compound & symmetry & case & measured & functional & remark & formation energy [eV per atom] \\
\hline
K2PdHg2Cl8 & C2/m & - & - & LDA & doubtful: it includes the strain energy of another functional's geometry & -1.33 \\
Li2SOH2 & P1 & P1 order with 58% unlike pairs & - & r2SCAN & - & -1.23 \\
SrLi2SiTe4 & I222 & - & - & WC & - & -0.87 \\
Ti5W4Ir & P4/mmm & - & - & HSE06 & - & -0.11 \\
RhB2 & Pmmn & - & - & PBEsol & - & -0.11 \\
HfTi5C4 & P3m1 & - & - & r2SCAN & - & -0.84 \\
Hf4VS8Te2 & P3m1 & - & - & rVV10 & - & -1.37 \\
Mn2GeI6 & C2/m & - & - & rVV10 & - & -0.72 \\
TiSn3S8 & P3m1 & - & - & PET-OMat-S+D3(BJ) (machine-learned potential) & - & -0.74 \\
Mo2RuNiSi2 & Ima2 & - & - & MACE-MPA-0 (machine-learned potential) & - & -0.09 \\
Cu2Te & C2/m & - & Cu2Te (phase not stated): formation enthalpy = -41.8 kJ/mol (298.15 K) & PET-MAD-S 1.6 (machine-learned potential) & doubtful: it includes the strain energy of another functional's geometry & -0.06 \\
AlAsO4 & C2221 & - & AlAsO4 (P3121): formation enthalpy = -1431.1 kJ/mol (298.15 K) & LDA & - & -2.18 \\
BaAgP & P63/mmc & - & - & rev-vdW-DF2 & doubtful: it includes the strain energy of another functional's geometry & -0.79 \\
Cu2In3Sn2 & C2/m & - & - & HSE06 & - & 0.06 \\
ZrPt2S2Se4 & P3m1 & - & - & rev-vdW-DF2 & - & -0.77 \\
WRh7 & Fm-3m & - & - & HSE06 & doubtful: it includes the strain energy of another functional's geometry & -0.14 \\
ZnInSbTe & R3m & - & - & HSE06 & doubtful: it includes the strain energy of another functional's geometry & -0.38 \\
La2Pt4Al3Si & P-4m2 & - & - & rVV10 & doubtful: it includes the strain energy of another functional's geometry & -1.06 \\
MnRuRhGa & R3m & - & - & PBEsol & - & -0.35 \\
SnSi3 & P-4m2 & - & - & r2SCAN+SOC & doubtful: it includes the strain energy of another functional's geometry & 0.14 \\
LaCo6As2 & P4/mmm & - & - & BEEF-vdW & - & -0.31 \\
SrAu2Se2 & C2/c & - & - & PET-OMat-S (machine-learned potential) & doubtful & -0.76 \\
MgCuAlTe3 & Cm & - & - & PBEsol & - & -0.44 \\
SiGe3 & I-42d & - & - & TM & doubtful: it includes the strain energy of another functional's geometry & 0.01 \\